Crystal  Space group  System  Functional  Remark  Result
Au8Ti  I4/mmm, #139  -  r²SCAN+SOC  -  DOS near E_F (about ±0.4 eV) 0.641 states/eV per atom
NbHf2C3  I4/mmm, #139  -  HSE06  doubtful: it includes the strain energy of another functional's geometry  formation energy -1.0 eV/atom
(010)-oriented monoclinic wolframite-type WCuO4 surface  -  d_slab = 11.0 Å  HSE06  not the ground state  E_surf 0.9 J m-2
wolframite WNiO4  -  substitutional Cl impurity at the O site (Cl_O) (next to 1 Ni and 2 W), 1 of 16 replaced  r²SCAN  not the ground state  energy of substitution 3.3 eV
(110)-oriented Ga4Ba3Si2 surface  C2/m, #12  d_slab = 12.1 Å  PBEsol  -  E_surf 0.9 J m-2
Cu5CoY6  C2/m, #12  substitutional Ni impurity at the Cu site (Ni_Cu) (site 2 of 3), 1 of 10 replaced  r²SCAN  -  lattice parameter a 8.399 angstrom; lattice parameter b 14.57 angstrom; c lattice constant 4.855 angstrom; average distance from the dopant site to its 8 nearest neighbors 2.940 angstrom; ΔV_atom/V_atom -0.691 %
TiZrN  C2/m, #12  -  PBEsol  -  cell volume per atom 14 Å³ per atom
InAlS2  Ima2  -  HISS  -  calculated minimum direct band gap 2.357 eV; directional harmonic mean hole mass ⟨1/m_h*⟩⁻¹ 0.583 m0
Sr2ZnAl3  Cm  -  HSE06  -  DOS near E_F (about ±0.4 eV) 0.365 states/eV per atom
Co3Si  -  (100) film, about 8 Å thick  PBEsol  -  net magnetic moment μ 0.9 μ_B/atom
(110)-oriented Co2ZrMg surface  Fm-3m, #225  d_slab = 4.3 Å  r²SCAN  -  DOS near E_F (about ±0.2 eV) 0.928 states/eV per atom
CsKIn3  I4/mmm  -  PBEsol  -  cell volume per atom 37 Å³ per atom
RhNiCoPdO6  R3, #146  -  r²SCAN  doubtful: two programs disagree under PBEsol  formation energy -1.0 eV/atom
Ca2RhIn3  P63/mmc  (10-10) surface, 15.3 Å film  r²SCAN  -  average nearest-neighbour interatomic distance 2.971 angstrom; vertical distance between the film's topmost and bottommost nuclei 13.93 angstrom; shortest interatomic distance 2.783 angstrom
NiPtCu5W  I4mm, #107  -  PBEsol  -  formation energy 0.2 eV/atom
(110)-oriented CuCo2Hf3 surface  P4/mmm, #123  d_slab = 8.9 Å  PET-OMat-S (machine-learned potential)  -  E_surf 1.4 J m-2
CuZnRhO4  Imma  neutral Zn-on-Rh antisite, 28-atom cell, from the pure elements  r²SCAN  doubtful: two programs disagree under PBEsol  defect formation energy -0.1 eV
(010)-oriented HgK2Cl4 surface  C2/m, #12  d_slab = 4.2 Å  HSE06  -  calculated minimum direct band gap 4.821 eV
In2Ga6SrBa  P4mm, #99  -  PET-OMat-S (machine-learned potential)  -  cell volume per atom 25 Å³ per atom
MnVHfSi2  C2/m, #12  -  r²SCAN  -  average distance between V and its 8 nearest neighbours 2.695 angstrom
(001)-oriented Pd2Ta surface  I4/mmm, #139  d_slab = 12.5 Å  optPBE-vdW  -  DOS near E_F (about ±0.2 eV) 0.727 states/eV per atom
GaBaF5  C2/c, #15  -  SevenNet-l3i5 (machine-learned potential)  -  formation energy -3.2 eV/atom
CaScNi2Al4  Amm2  -  HSE06  -  calculated energy gap 0.0 eV
Zn3CdSi4As8  C2  -  HSE06  -  cell volume per atom 22 Å³ per atom